DFT results

- CsGa(SO4)2 (P-3): r2SCAN energy of formation -1.8 eV/atom
- YGaSi (Imma, orthorhombic): r2SCAN resistivity times mean free path along worst axis 42.5 ×10⁻¹⁶ Ω m²
- YMn4Ga4Al4 (I4/mmm): r2SCAN (remark: metallic, and in good metals electrons carry most of the heat) bulk over shear modulus 1.17, longitudinal sound speed 5.53 km/s, transverse sound speed 3.49 km/s, mean sound speed 3.84 km/s, Debye temperature 458 K, minimum lattice thermal conductivity 1.1 W/(m K)
- Ba3Pd4Al2 (C2/m, monoclinic): r2SCAN nearest neighbours (Pd–Al) 2.54 Å, nearest neighbours (Ba–Pd) 3.30 Å
- CsInCl2 (C2/m, monoclinic): r2SCAN+rVV10 mean Bader charge (Cs) 0.85 e, mean Bader charge (In) 0.71 e, mean Bader charge (Cl) -0.78 e
- In2Bi (P63/mmc): r2SCAN+rVV10 field gradient Vzz (Bi) -16.3 ×10²¹ V/m², field gradient's asymmetry (Bi) 0.00, quadrupole coupling size (Bi) 166 MHz, highest NQR line (Bi) 27.6 MHz
- Cu5Au2 (C2/m, monoclinic): r2SCAN mean Bader basin volume (Cu) 11.4 Å³, mean Bader basin volume (Au) 18.1 Å³
- Ti5Si3N (P63/mcm): r2SCAN absorption of a small sphere in water (400 to 700 nm) 13 μm²/μm³, absorption of a small sphere in water (700 to 1350 nm) 4.9 μm²/μm³
- Ni2RhS4 (Imma, orthorhombic): r2SCAN elastic constant (C44) 44.8 GPa, elastic constant (C55) 44.1 GPa, elastic constant (C66) 50.8 GPa
- ordered La3SbTe0.5Se1.5 (C2/m, monoclinic): r2SCAN+rVV10 shear modulus 35.6 GPa, Young's modulus 90.5 GPa, Poisson ratio 0.27, density 6.39 g/cm³, hydrostatic bulk modulus 66.3 GPa, universal anisotropy index 2.2
- TiCoPt (Cmcm, orthorhombic): r2SCAN elastic constant (C44) 128 GPa, elastic constant (C55) 97.1 GPa, elastic constant (C66) 73.0 GPa
- Ca3CrN3 (Cmcm, orthorhombic): r2SCAN mean Bader basin volume (Ca) 13.0 Å³, mean Bader basin volume (Cr) 15.9 Å³, mean Bader basin volume (N) 17.7 Å³
- Ca4MgIn5 (P4/mmm): r2SCAN (remark: metallic, and in good metals electrons carry most of the heat) bulk over shear modulus 2.08, longitudinal sound speed 3.72 km/s, transverse sound speed 2.01 km/s, mean sound speed 2.25 km/s, Debye temperature 223 K, minimum lattice thermal conductivity 0.48 W/(m K)
- Ca3Pt3Zn (Cmcm): r2SCAN width of hyperbolic range 0.00 eV, mean interband ε2 from 800 to 2500 nm 29
- Ba2In3Al4Sn (P-4m2, tetragonal): r2SCAN permittivity at 633 nm (ε1) 0.37, permittivity at 633 nm (ε2) 30
- La8As4P3S (R-3m): r2SCAN+rVV10 field gradient Vzz (P) 0.40 ×10²¹ V/m², field gradient's asymmetry (P) 0.44, field gradient Vzz (S) -0.22 ×10²¹ V/m², field gradient's asymmetry (S) 0.00, quadrupole coupling size (S) 0.376 MHz, highest NQR line (S) 0.188 MHz
- La3Pd2Pt (Cmmm, orthorhombic): r2SCAN interband ε2 (3 eV) 8.9, interband ε2 (5 eV) 11
- ZnTaNbO6 (P-31c, trigonal): r2SCAN electron mass (in the ab plane) 1.2 m_e, electron mass (along c) 1.4 m_e
- ScTiIn2 (P4/mmm, tetragonal): r2SCAN net moment 0.0 μB/atom
- Y5Ru4Ga (P4/mmm, tetragonal): r2SCAN field gradient Vzz (Ga) -1.27 ×10²¹ V/m², field gradient's asymmetry (Ga) 0.00, quadrupole coupling size (Ga) 5.25 MHz, highest NQR line (Ga) 2.62 MHz
- Y4BiP2 (Cmcm, orthorhombic): r2SCAN+rVV10 shear modulus 41.2 GPa, Young's modulus 104 GPa, Poisson ratio 0.27, density 5.67 g/cm³, hydrostatic bulk modulus 74.4 GPa, universal anisotropy index 0.54
- La12Ni2Ir5 (C2/m): r2SCAN plasma frequency 1.79 eV, rms Fermi velocity 2.14 ×10⁵ m/s, resistivity times mean free path 35.5 ×10⁻¹⁶ Ω m², lowest plasma frequency 1.58 eV, highest plasma frequency 2.00 eV, resistivity times mean free path along best axis 29.6 ×10⁻¹⁶ Ω m²
- C15H15Cl5Cu5N3S3 (Cm, monoclinic): r2SCAN+rVV10 electron mass (along b) 1.9 m_e, electron mass (at 7° from a) 3.4 m_e, electron mass (at 7° from the normal to the ab plane) 18 m_e
- Li2CuH3 (C2/c, monoclinic): r2SCAN volume 9 Å³/atom